Computed values

| compound | symmetry | case | theory | remark | result |
|---|---|---|---|---|---|
| amorphous indium zinc oxide with an atomic In:Zn ratio of 1:2 | - | O atom (bonded to 2 In and 2 Zn; 3.47 Å from the defect) at an O vacancy (charge 0; the missing O was bonded to 5 Zn; nearest metals Zn at 1.7 Å, Zn at 1.8 Å, Zn at 2.0 Å, Zn at 2.1 Å and Zn at 2.5 Å) | HSE06 on r²SCAN geometries | such values missed their lab check; a learned potential made the glass; it may ionize in a larger cell | C_Q(¹⁷O) -3.83 MHz |
| In-Ga-Zn oxide (amorphous, 2:3:1 metal atomic ratio) | - | Zn atom (bonded to 3 O and 1 H; to 4 O without the defect; 1.69 Å from the defect) at interstitial H (charge -1; as H on metal; nearest metals Ga at 1.7 Å, Zn at 1.7 Å, Ga at 2.5 Å, In at 3.5 Å and In at 3.6 Å) | r²SCAN | such values missed their lab check; a learned potential made the glass; usually not the lowest form at this charge; includes a lasting rearrangement of the glass | zinc-67 quadrupolar coupling C_Q -16.7 MHz; ηQ 0.67 |
| cleavage of the Si–O bond by H3PO4 in water for the Si(OH)3-OSi(OH)2F cluster model of SiO2 | - | 3 further explicit waters, etchant at 1 mol/L, associative path | r²SCAN-D4/SMD//B3LYP-D4 | this method missed its lab check | G_rel of the reactant complex (RC) at 25 °C, with the infinitely separated reactants set to zero -6.7 kJ/mol; Gibbs energy change at 25 °C on going from the separated reactants to transition state 1 (Si-O formation accompanied by 2 H transfers) 52.2 kJ/mol; relative Gibbs energy of intermediate 1 (adduct, 25 °C, separated reactants = 0) 28.2 kJ/mol; second-intermediate free energy referenced to the free reactants (adduct, 25 °C) 43.7 kJ/mol; Gibbs energy ΔG at 25 °C of transition state 3 (silicon–oxygen bond cleavage accompanied by hydrogen transfer) referenced to infinitely separated reactants 59.2 kJ/mol; free energy of the product complex with respect to the isolated reactants at 25 °C 9.8 kJ/mol |
| AbA–BcB stacking of bilayer WSSe with its Se-W-S sheets in Se-to-Se contact | - | at -4% biaxial strain, sites lettered from the bottom, anions in capitals | rev-vdW-DF2 with spin-orbit coupling | not checked against measurements | VB edge position at K relative to E_vac on the upper side -5.711 eV; fraction of the VBM probability density in layer 1 from the bottom 2 %; fraction of the VBM probability density in layer 2 from the bottom 98 %; conduction band minimum at 0.56 of the way along Γ–K relative to the top vacuum level -4.658 eV; contribution of layer 1 from the bottom to the conduction band minimum 54 %; contribution of layer 2 from the bottom to the conduction band minimum 46 % |
| MgO(s) | Fm-3m | etch reaction MgO(s) + 2 HCl(g) + 2 PEt3(g) → MgCl2(PEt3)2(g) + H2O(g) | ωB97M-V//r²SCAN+rVV10 | only r2SCAN+rVV10 has a lab check's verdict | overall reaction energy, normalised to the number of atoms removed -0.80 eV |
| hydroxylated monoclinic HfO2(001), with 7.6 bridging OH per nm² | - | surface O atom (bonded to 2 Hf, and to Mo of the adsorbate; 0.1 Å below the adsorbate-free surface's top heavy atom) beside intact adsorbed MoF6, coverage 0.95 per nm² | r²SCAN+rVV10 | at best metastable, as a reacted form is lower | min. O-Hf bond distance 2.13 Å; longest O–Hf bond 2.18 Å; substrate–adsorbate bond distance d(O–Mo) 1.88 Å |
| dissociation of adsorbed CH3C(CH2)(CH3)NH2 into adsorbed CH3C(CH)(CH3)NH2 and H on Co(0001) | - | - | rev-vdW-DF2 | this method missed its lab check | Ea from the adsorbed reactant 0.39 eV |
| intact Al–O bond near the interface of non-crystalline Al2O3 on a monolayer of MoS2 | - | 2.1 Å into the amorphous Al2O3 from interface 1, total charge 0, reaction: among the atoms of Al-O + HF, a step that breaks Al-O, Al-O, Al-O and O-H and forms Al-O, Al-O and O-H | HSE06+D3(BJ) | one path at one site in one model; may include a change elsewhere in the stack; not checked against measurements | total-energy change from initial to final state -0.34 eV |
| a Ge dangling bond (backed by two Si and one Ge) near the interface of SiO2 on relaxed Si0.75Ge0.25(001) | - | 1.4 Å into the Si0.75Ge0.25 from interface 1, total charge +1, reaction: Ge-H + H in a bond of the channel → bare Ge + H2 | r²SCAN + harmonic transition-state theory | one path at one site in one model; the reactants have a lower arrangement; only H's modes are counted; no tunnelling; the same calculation in HSE06 missed its lab check | forward H/D kinetic isotope effect at 125 °C 2.5; forward H/D kinetic isotope effect at 400 °C 1.8 |
| clean Pt(111) | - | surface Pt atom (bonded to 9 Pt, and to Cl of the adsorbate; level with the adsorbate-free surface's top heavy atom) beside reacted SiHCl3 (split into Cl3Si (on Pt) and H (on Pt)), coverage 0.94 per nm² | PBEsol ΔSCF on r²SCAN+rVV10 geometries | its lab check passed, but had no case like this; other products may be lower | Pt 4f7/2 core-level binding energy relative to EF (calibrated against one experimental peak) 70.85 eV; Pt 4f7/2 chemical shift referenced to the substrate's own Pt 4f7/2 line -0.21 eV |
| monoclinic gallium oxide | - | In_Ga–Al_Ga center, charge 0, on the Ga site with 6 O at 1.94 to 2.07 Å, atom: Al with 6 O at 1.86 to 2.00 Å, part of the defect | PBEsol ΔSCF on r²SCAN geometries | such values missed their lab check, which had only other elements | ΔEB(Al 2p) relative to Al_Ga (q = 0) -0.05 eV |
| 2×1-reconstructed (100) face of silicon with one hydrogen atom chemisorbed on every dimer atom | - | band of the twist of CH2 bonded to two C (mixed with the rock of CH3 bonded to C; one mode per cell) at the reacting site after the step Si-H* + Ru(EtCp)(dmpd) → Si-Ru(EtCp)* + Hdmpd (dmpd = 2,4-dimethylpentadienyl), 1.2 nm² cell | r²SCAN+rVV10 | the product may have lower forms | assigned motion's contribution to the vibrational band 59 % |
| a-TiSi2O6 | - | one triplet O2 molecule, at one cell's lowest site, centred 3.11 Å from the nearest atom of the undisturbed glass, closest contact O to O 3.11 Å | r²SCAN on r²SCAN+rVV10 geometries | not checked against measurements; a learned potential made the glass; the search can miss sites where the gas takes an electron or reacts | solution energy E_sol (gas-phase reference, negative = bound) -0.13 eV |
| Zn0.67Mg0.33O in the flat-layer P6_3/mmc-type hexagonal structure (planarity imposed), cation sites 4.17% occupied by Si and 4.17% vacant for charge neutrality | - | stress-free, one quasi-random Zn28Mg16Si2O48 cell | r²SCAN+rVV10 | - | volume per cation 21.86 Å^3; c/a lattice parameter ratio 1.261 |
| pristine RuAl(110) | - | surface Ru atom (bonded to 6 Al and 4 Ru, and to 2 C of the adsorbate; 0.2 Å above the adsorbate-free surface's top heavy atom; one of 3 alike) beside intact adsorbed (benzene)(1,3-cyclohexadiene)ruthenium, coverage 1.00 per nm² | r²SCAN+rVV10 | partly dissociated, with a bond stretched by over 18%; at best metastable, as a reacted form is lower | min. Ru-Al bond distance 2.50 Å; longest Ru–Al bond 2.71 Å; Ru-Ru bond length (min) 2.94 Å; upper end of the Ru–Ru bond-length range 3.09 Å; shortest surface–adsorbate Ru–C distance 2.19 Å; max. Ru-C bond length (substrate-adsorbate) 2.32 Å |
| the gas-phase dissociation CoCp(NMe3)⁺ → Co(NMe3)⁺ + Cp | - | - | ωB97M-V//ωB97X-D3(BJ) | not checked against measurements | energy change on dissociation at 0 K 3.58 eV |